## orthorhombic La4As2O3S6 (space group Iba2)
r²SCAN shifted to the HSE06 gap results
direct absorption onset at α = 1 μm⁻¹: 3.25 eV
theoretical offset of the absorption onset above the band gap: 0.53 eV
direct absorption onset at α = 10 μm⁻¹: 3.76 eV
linear absorption coefficient (direct transitions, 589 nm): 0.00 per μm
limiting efficiency of a 0.5-micrometre-thick solar cell based on the direct absorption spectrum: 2.2 %

## triclinic Sm2(SeO3)3 (space group P-1)
r²SCAN shifted to the HSE06 gap results
remark: 4f levels left out
direct absorption onset at α = 1 μm⁻¹: 5.40 eV
theoretical offset of the absorption onset above the band gap: 0.10 eV
direct absorption onset at α = 10 μm⁻¹: 5.66 eV
linear absorption coefficient (direct transitions, 589 nm): 0.00 per μm
limiting efficiency of a 0.5-micrometre-thick solar cell based on the direct absorption spectrum: 0.0 %

## triclinic CuGeF6 (space group P-1)
r²SCAN shifted to the HSE06 gap results
direct absorption onset at α = 1 μm⁻¹: 4.84 eV
theoretical offset of the absorption onset above the band gap: 0.08 eV
direct absorption onset at α = 10 μm⁻¹: 4.84 eV
linear absorption coefficient (direct transitions, 589 nm): 0.00 per μm
limiting efficiency of a 0.5-micrometre-thick solar cell based on the direct absorption spectrum: 0.0 %

## rhombohedral double perovskite La2NiMnO6
r²SCAN+U shifted to the HSE06 gap results
direct absorption onset at α = 1 μm⁻¹: 3.35 eV
theoretical offset of the absorption onset above the band gap: 0.64 eV
direct absorption onset at α = 10 μm⁻¹: 3.39 eV
linear absorption coefficient (direct transitions, 589 nm): 0.00 per μm
limiting efficiency of a 0.5-micrometre-thick solar cell based on the direct absorption spectrum: 1.5 %

## monoclinic Na3Mn(BO3)(PO4) (space group P2_1/m)
r²SCAN+U shifted to the HSE06 gap results
direct absorption onset at α = 1 μm⁻¹: 3.67 eV
theoretical offset of the absorption onset above the band gap: 0.03 eV
direct absorption onset at α = 10 μm⁻¹: 4.50 eV
linear absorption coefficient (direct transitions, 589 nm): 0.00 per μm
limiting efficiency of a 0.5-micrometre-thick solar cell based on the direct absorption spectrum: 0.4 %

## LiAl(PO4)F (space group P-1)
r²SCAN shifted to the HSE06 gap results
direct absorption onset at α = 1 μm⁻¹: 9.27 eV
theoretical offset of the absorption onset above the band gap: 1.13 eV
direct absorption onset at α = 10 μm⁻¹: 9.92 eV
linear absorption coefficient (direct transitions, 589 nm): 0.00 per μm
limiting efficiency of a 0.5-micrometre-thick solar cell based on the direct absorption spectrum: 0.0 %

## tetragonal Na2USiO6 (space group I4_1/acd)
r²SCAN shifted to the HSE06 gap results
direct absorption onset at α = 1 μm⁻¹: 4.45 eV
theoretical offset of the absorption onset above the band gap: 0.38 eV
direct absorption onset at α = 10 μm⁻¹: 4.80 eV
linear absorption coefficient (direct transitions, 589 nm): 0.00 per μm
limiting efficiency of a 0.5-micrometre-thick solar cell based on the direct absorption spectrum: 0.0 %

## trigonal sodium thallium uranium fluoride (NaTlUF6) (space group P-31c)
r²SCAN+U shifted to the HSE06 gap results
direct absorption onset at α = 1 μm⁻¹: 5.54 eV
theoretical offset of the absorption onset above the band gap: 2.00 eV
direct absorption onset at α = 10 μm⁻¹: 6.79 eV
linear absorption coefficient (direct transitions, 589 nm): 0.00 per μm
limiting efficiency of a 0.5-micrometre-thick solar cell based on the direct absorption spectrum: 0.1 %

## tetragonal potassium actinium hafnium oxide (KAcHfO4) (space group I4mm)
r²SCAN shifted to the HSE06 gap results
direct absorption onset at α = 1 μm⁻¹: 5.55 eV
theoretical offset of the absorption onset above the band gap: 0.26 eV
direct absorption onset at α = 10 μm⁻¹: 6.21 eV
linear absorption coefficient (direct transitions, 589 nm): 0.00 per μm
limiting efficiency of a 0.5-micrometre-thick solar cell based on the direct absorption spectrum: 0.0 %

## Cs2SiH4F2 (space group C2/m)
r²SCAN shifted to the HSE06 gap results
direct absorption onset at α = 1 μm⁻¹: 4.91 eV
theoretical offset of the absorption onset above the band gap: 0.46 eV
direct absorption onset at α = 10 μm⁻¹: 5.65 eV
linear absorption coefficient (direct transitions, 589 nm): 0.00 per μm
limiting efficiency of a 0.5-micrometre-thick solar cell based on the direct absorption spectrum: 0.0 %

## monoclinic gadolinium titanium oxide (Gd2TiO5) (space group P2_1/c)
r²SCAN shifted to the HSE06 gap results
direct absorption onset at α = 1 μm⁻¹: 5.72 eV
theoretical offset of the absorption onset above the band gap: 0.19 eV
direct absorption onset at α = 10 μm⁻¹: 6.03 eV
linear absorption coefficient (direct transitions, 589 nm): 0.00 per μm
limiting efficiency of a 0.5-micrometre-thick solar cell based on the direct absorption spectrum: 0.0 %

## monoclinic potassium technetium oxide (K5TcO6) (space group C2/m)
r²SCAN shifted to the HSE06 gap results
direct absorption onset at α = 1 μm⁻¹: 3.14 eV
theoretical offset of the absorption onset above the band gap: 0.26 eV
direct absorption onset at α = 10 μm⁻¹: 3.46 eV
linear absorption coefficient (direct transitions, 589 nm): 0.00 per μm
limiting efficiency of a 0.5-micrometre-thick solar cell based on the direct absorption spectrum: 3.2 %

## trigonal potassium zinc cobalt fluoride (K3Zn2CoF9) (space group P-3m1)
r²SCAN+U shifted to the HSE06 gap results
direct absorption onset at α = 1 μm⁻¹: 6.71 eV
theoretical offset of the absorption onset above the band gap: 1.64 eV
direct absorption onset at α = 10 μm⁻¹: 7.69 eV
linear absorption coefficient (direct transitions, 589 nm): 0.00 per μm
limiting efficiency of a 0.5-micrometre-thick solar cell based on the direct absorption spectrum: 0.0 %

## triclinic C17H14BrNO4 (space group P-1)
r²SCAN+rVV10 shifted to the HSE06 gap results
direct absorption onset at α = 1 μm⁻¹: 3.93 eV
theoretical offset of the absorption onset above the band gap: 0.02 eV
direct absorption onset at α = 10 μm⁻¹: 4.03 eV
linear absorption coefficient (direct transitions, 589 nm): 0.00 per μm
limiting efficiency of a 0.5-micrometre-thick solar cell based on the direct absorption spectrum: 0.1 %

## Na2TcCl2F4 (space group C2/m)
r²SCAN shifted to the HSE06 gap results
direct absorption onset at α = 1 μm⁻¹: 4.16 eV
theoretical offset of the absorption onset above the band gap: 0.86 eV
direct absorption onset at α = 10 μm⁻¹: 5.14 eV
linear absorption coefficient (direct transitions, 589 nm): 0.00 per μm
limiting efficiency of a 0.5-micrometre-thick solar cell based on the direct absorption spectrum: 0.0 %

## triclinic HgCr2(P2O7)2 (space group P-1)
r²SCAN+U shifted to the HSE06 gap results
direct absorption onset at α = 1 μm⁻¹: 3.88 eV
theoretical offset of the absorption onset above the band gap: 0.60 eV
direct absorption onset at α = 10 μm⁻¹: 5.80 eV
linear absorption coefficient (direct transitions, 589 nm): 0.00 per μm
limiting efficiency of a 0.5-micrometre-thick solar cell based on the direct absorption spectrum: 0.4 %

## orthorhombic dysprosium bismuth oxide (Dy3BiO7) (space group Cmcm)
r²SCAN shifted to the HSE06 gap results
remark: 4f levels left out
direct absorption onset at α = 1 μm⁻¹: 3.06 eV
theoretical offset of the absorption onset above the band gap: 0.32 eV
direct absorption onset at α = 10 μm⁻¹: 3.77 eV
linear absorption coefficient (direct transitions, 589 nm): 0.00 per μm
limiting efficiency of a 0.5-micrometre-thick solar cell based on the direct absorption spectrum: 3.4 %

## monoclinic CaCo(AsO4)F (space group C2/c)
r²SCAN+U shifted to the HSE06 gap results
direct absorption onset at α = 1 μm⁻¹: 5.19 eV
theoretical offset of the absorption onset above the band gap: 0.79 eV
direct absorption onset at α = 10 μm⁻¹: 6.02 eV
linear absorption coefficient (direct transitions, 589 nm): 0.00 per μm
limiting efficiency of a 0.5-micrometre-thick solar cell based on the direct absorption spectrum: 0.0 %

## orthorhombic calcium aluminum nitride (Ca3Al2N4) (space group Pnna)
r²SCAN shifted to the HSE06 gap results
direct absorption onset at α = 1 μm⁻¹: 4.03 eV
theoretical offset of the absorption onset above the band gap: 0.40 eV
direct absorption onset at α = 10 μm⁻¹: 4.43 eV
linear absorption coefficient (direct transitions, 589 nm): 0.00 per μm
limiting efficiency of a 0.5-micrometre-thick solar cell based on the direct absorption spectrum: 0.0 %

## orthorhombic sodium manganese vanadium oxide (NaMnVO4) (space group Pnma)
r²SCAN+U shifted to the HSE06 gap results
direct absorption onset at α = 1 μm⁻¹: 3.60 eV
theoretical offset of the absorption onset above the band gap: 0.03 eV
direct absorption onset at α = 10 μm⁻¹: 3.65 eV
linear absorption coefficient (direct transitions, 589 nm): 0.00 per μm
limiting efficiency of a 0.5-micrometre-thick solar cell based on the direct absorption spectrum: 0.9 %

## monoclinic strontium gallium tantalum oxide (SrGaTaO5) (space group C2/c)
r²SCAN shifted to the HSE06 gap results
direct absorption onset at α = 1 μm⁻¹: 5.62 eV
theoretical offset of the absorption onset above the band gap: 0.37 eV
direct absorption onset at α = 10 μm⁻¹: 6.03 eV
linear absorption coefficient (direct transitions, 589 nm): 0.00 per μm
limiting efficiency of a 0.5-micrometre-thick solar cell based on the direct absorption spectrum: 0.0 %

## K3Mg2PaO6 (space group C2/m)
r²SCAN shifted to the HSE06 gap results
direct absorption onset at α = 1 μm⁻¹: 5.63 eV
theoretical offset of the absorption onset above the band gap: 0.38 eV
direct absorption onset at α = 10 μm⁻¹: 6.62 eV
linear absorption coefficient (direct transitions, 589 nm): 0.00 per μm
limiting efficiency of a 0.5-micrometre-thick solar cell based on the direct absorption spectrum: 0.0 %

## orthorhombic lead aluminum oxide (PbAl4O7) (space group Pmn2_1)
r²SCAN shifted to the HSE06 gap results
direct absorption onset at α = 1 μm⁻¹: 5.69 eV
theoretical offset of the absorption onset above the band gap: 0.62 eV
direct absorption onset at α = 10 μm⁻¹: 5.98 eV
linear absorption coefficient (direct transitions, 589 nm): 0.00 per μm
limiting efficiency of a 0.5-micrometre-thick solar cell based on the direct absorption spectrum: 0.0 %

## trigonal potassium indium uranium chloride (KInUCl6) (space group P-31c)
r²SCAN+U shifted to the HSE06 gap results
direct absorption onset at α = 1 μm⁻¹: 3.00 eV
theoretical offset of the absorption onset above the band gap: 0.07 eV
direct absorption onset at α = 10 μm⁻¹: 5.44 eV
linear absorption coefficient (direct transitions, 589 nm): 0.00 per μm
limiting efficiency of a 0.5-micrometre-thick solar cell based on the direct absorption spectrum: 2.6 %